{"formula": "non-polar orthorhombic (Pbcn) HfO2", "case": "clamped to the polar phase's (101) plane at +1% biaxial strain, in its own lowest orientation", "xc": "r²SCAN", "remark": "not checked against measurements", "energy relative to the polar orthorhombic Pca2_1 film [meV per formula unit]": 42.7}